Formula; Symmetry; Functional; Volume [Å³ per atom]
AuAlTe2; I-42d; r2SCAN+rVV10; 29.6